At the GGA-PBEsol level, a neutral S-on-Cd antisite defect (S_Cd) (site 4 of 5) in monoclinic ordered CdS0.6Te0.4 in Cm (30-atom cell, chemical potentials of the pure elements) shows a defect formation enthalpy ΔHf of 2.32 eV.
At the HSE level, tetragonal Pt8Sb in I4/mmm (remark: doubtful: it includes the strain energy of another functional's geometry) shows an E_f of -0.17 eV per atom.
According to r²SCAN+D3(BJ)-ATM+SOC, the (11-20) surface of SrCaNI in R-3m (7.7 Å film) (remark: doubtful: it includes the strain energy of another functional's geometry) has a specific surface energy of 0.64 J/m².
At the r²SCAN level, a (110) surface slab of MgSbSe2Br (film thickness ~11 Å, plane indexed on the ordered lattice) shows a computed band gap of 1.87 eV.
According to rev-vdW-DF2, cubic Ba2TiTaO6 in Fm-3m (remark: doubtful) has a DOS within ~0.4 eV of EF of 0.229 states/eV per atom.
According to r²SCAN, a neutral Ti-site vacancy (V_Ti) (8-fold site) in hexagonal Ti5P3 in P63/mcm (32-atom host supercell) has a DOS within ~0.4 eV of EF of 0.796 states/eV per atom.
According to HSE, the (110) surface of RuPt3 in P4/mmm (9.7 Å film) has a computed band gap of 0.00 eV.
At the r²SCAN+D3(BJ)-ATM level, Sb replacing S (Sb_S) in tetragonal CdHg2ZnS4 in I-42m (1-in-16 replacement) (remark: doubtful) shows a total spin magnetic moment of the cell of 0.331 Bohr magnetons and a maximum local spin moment of 0.084 Bohr magnetons.
According to r²SCAN, orthorhombic TiTaNi2Al2Si2 in Pmm2 has an incompressibility of 153 GPa.
At the rev-vdW-DF2 level, a neutral Ta-site vacancy (V_Ta) (4-fold site) in monoclinic TaMoS3Te in Pm (24-atom cell, chemical potentials of the pure elements) (remark: doubtful: it includes the strain energy of another functional's geometry) shows a defect formation enthalpy ΔHf of 3.48 eV.
At the LDA level, Te substituting for P in CaIrNiP2 in I-4m2 (1 in 10) (remark: doubtful: it includes the strain energy of another functional's geometry) shows a substitutional energy of 1.95 eV.
According to DSH, monoclinic In4Ga3AlP8 in Cm has a computed maximum bandgap in the neighbourhood of the Fermi energy of 1.883 eV and a computed ε(lowest unoccupied) − ε(highest occupied) of 1.883 eV.